When TaNbAs2 in Imm2, #44 (-2.4% biaxial strain parallel to (001)) is calculated with vdW-DF2 (remark: without LO-TO splitting), the top optical phonon is 246 cm⁻¹. When TiCo2B4 in Immm, #71 is calculated with PET-OMat-S (machine-learned potential) (remark: without LO-TO splitting), the top optical phonon is 793 cm⁻¹.